Calculated properties

Within HSE06, Au2SrSi2 [I4/mmm] (geometry optimized at the r²SCAN level) is found to have an areal ballistic conductance for transport normal to the (001) plane of 0.564 ×10¹⁵ S/m², an areal ballistic conductance for transport normal to the (100) plane of 0.490 ×10¹⁵ S/m², an areal ballistic conductance for transport normal to the (110) plane of 0.469 ×10¹⁵ S/m², an areal ballistic conductance for transport normal to the (101) plane of 0.498 ×10¹⁵ S/m² and an areal ballistic conductance for transport normal to the (111) plane of 0.478 ×10¹⁵ S/m². Within r2SCAN, CsCl-type MgLa (geometry optimized at the r²SCAN level) is found to have an areal ballistic conductance for transport normal to the (001) plane of 0.411 ×10¹⁵ S/m², an areal ballistic conductance for transport normal to the (110) plane of 0.475 ×10¹⁵ S/m² and an areal ballistic conductance for transport normal to the (111) plane of 0.496 ×10¹⁵ S/m². Within HSE06, CaPd2Si2 [I4/mmm] (r2SCAN structure) is found to have an areal ballistic conductance for transport normal to the (001) plane of 0.629 ×10¹⁵ S/m², an areal ballistic conductance for transport normal to the (100) plane of 0.673 ×10¹⁵ S/m², an areal ballistic conductance for transport normal to the (110) plane of 0.654 ×10¹⁵ S/m², an areal ballistic conductance for transport normal to the (101) plane of 0.678 ×10¹⁵ S/m² and an areal ballistic conductance for transport normal to the (111) plane of 0.668 ×10¹⁵ S/m². Within LAK, AuCu3-type Pt3Y (geometry optimized at the r²SCAN level) is found to have an areal ballistic conductance for transport normal to the (001) plane of 0.658 ×10¹⁵ S/m², an areal ballistic conductance for transport normal to the (110) plane of 0.681 ×10¹⁵ S/m² and an areal ballistic conductance for transport normal to the (111) plane of 0.711 ×10¹⁵ S/m². CsCl-type PdLu (geometry optimized at the r²SCAN level) was studied in r2SCAN+SOC, where its areal ballistic conductance for transport normal to the (001) plane equals 0.784 ×10¹⁵ S/m², its areal ballistic conductance for transport normal to the (110) plane equals 0.888 ×10¹⁵ S/m² and its areal ballistic conductance for transport normal to the (111) plane equals 0.932 ×10¹⁵ S/m². Within PBEsol, Pd2Y3 [R-3] (geometry optimized at the r²SCAN level) (remark: a lower, magnetic state may exist) is found to have an areal ballistic conductance for transport normal to the (0001) plane of 0.314 ×10¹⁵ S/m², an areal ballistic conductance for transport normal to the (10-10) plane of 0.261 ×10¹⁵ S/m², an areal ballistic conductance for transport normal to the (11-20) plane of 0.260 ×10¹⁵ S/m² and an areal ballistic conductance for transport normal to the (10-11) plane of 0.277 ×10¹⁵ S/m². Ir3LaB2 [P6/mmm] (geometry optimized at the r²SCAN level) was studied in LAK, where its areal ballistic conductance for transport normal to the (0001) plane equals 0.474 ×10¹⁵ S/m², its areal ballistic conductance for transport normal to the (10-10) plane equals 0.329 ×10¹⁵ S/m², its areal ballistic conductance for transport normal to the (11-20) plane equals 0.326 ×10¹⁵ S/m² and its areal ballistic conductance for transport normal to the (10-11) plane equals 0.444 ×10¹⁵ S/m². Cu2YSi2 [I4/mmm] (geometry optimized at the r²SCAN level) was studied in PBEsol, where its areal ballistic conductance for transport normal to the (001) plane equals 0.501 ×10¹⁵ S/m², its areal ballistic conductance for transport normal to the (100) plane equals 0.471 ×10¹⁵ S/m², its areal ballistic conductance for transport normal to the (110) plane equals 0.448 ×10¹⁵ S/m², its areal ballistic conductance for transport normal to the (101) plane equals 0.478 ×10¹⁵ S/m² and its areal ballistic conductance for transport normal to the (111) plane equals 0.453 ×10¹⁵ S/m². Within HSE06, Ga2Mg [P6_3/mmc] (geometry optimized at the r²SCAN level) is found to have an areal ballistic conductance for transport normal to the (0001) plane of 0.375 ×10¹⁵ S/m², an areal ballistic conductance for transport normal to the (10-10) plane of 0.470 ×10¹⁵ S/m², an areal ballistic conductance for transport normal to the (11-20) plane of 0.484 ×10¹⁵ S/m² and an areal ballistic conductance for transport normal to the (10-11) plane of 0.462 ×10¹⁵ S/m². oP10-CrB4 (r2SCAN cell and atomic positions, with b > a > c) was studied in r2SCAN, where its areal ballistic conductance for transport normal to the (111) plane equals 0.140 ×10¹⁵ S/m². Within HSE06, FeScB4 [Pbam] (r2SCAN cell and atomic positions, with b > a > c) is found to have an areal ballistic conductance for transport normal to the (111) plane of 0.0891 ×10¹⁵ S/m². Pd3Sr2P3 [Immm] (structure optimized with r2SCAN, axes chosen so that c > b > a) was studied in LAK, where its areal ballistic conductance for transport normal to the (111) plane equals 0.325 ×10¹⁵ S/m². Ga6Y [P4/nbm] (geometry optimized at the r²SCAN level) was studied in HSE06, where its areal ballistic conductance for transport normal to the (001) plane equals 0.191 ×10¹⁵ S/m², its areal ballistic conductance for transport normal to the (100) plane equals 0.306 ×10¹⁵ S/m², its areal ballistic conductance for transport normal to the (110) plane equals 0.351 ×10¹⁵ S/m², its areal ballistic conductance for transport normal to the (101) plane equals 0.274 ×10¹⁵ S/m² and its areal ballistic conductance for transport normal to the (111) plane equals 0.315 ×10¹⁵ S/m². LaPt2B [P6222] (r2SCAN structure) was studied in r2SCAN, where its areal ballistic conductance for transport normal to the (0001) plane equals 0.296 ×10¹⁵ S/m², its areal ballistic conductance for transport normal to the (10-10) plane equals 0.222 ×10¹⁵ S/m², its areal ballistic conductance for transport normal to the (11-20) plane equals 0.224 ×10¹⁵ S/m² and its areal ballistic conductance for transport normal to the (10-11) plane equals 0.250 ×10¹⁵ S/m². Within PBEsol, L21 AlScNi2 (remark: not checked against measurements) is found to have an areal ballistic conductance for transport normal to the (001) plane of 0.713 ×10¹⁵ S/m², an areal ballistic conductance for transport normal to the (110) plane of 0.849 ×10¹⁵ S/m², an areal ballistic conductance for transport normal to the (111) plane of 0.935 ×10¹⁵ S/m² and an average Sharvin conductance per unit area over all plane orientations of 0.846 ×10¹⁵ S/m². RuLu3 [Pnma] (r2SCAN cell and atomic positions, with b > a > c) was studied in r2SCAN+SOC, where its areal ballistic conductance for transport normal to the (001) plane equals 0.175 ×10¹⁵ S/m², its areal ballistic conductance for transport normal to the (100) plane equals 0.149 ×10¹⁵ S/m², its areal ballistic conductance for transport normal to the (010) plane equals 0.217 ×10¹⁵ S/m², its areal ballistic conductance for transport normal to the (110) plane equals 0.176 ×10¹⁵ S/m², its areal ballistic conductance for transport normal to the (101) plane equals 0.168 ×10¹⁵ S/m² and its areal ballistic conductance for transport normal to the (011) plane equals 0.186 ×10¹⁵ S/m².